According to rSCAN, TaZrCN (R3m) (cell parameters taken from TaNbCN) has a density of states within about 0.2 eV of the Fermi energy of 0.268 states/eV per atom and an avg. Fermi velocity vF of 8.329 10⁵ m/s.

According to rVV10, PbSi4C3Ge2 (P3m1) has a density of states within about 0.2 eV of the Fermi energy of 0.169 states/eV per atom.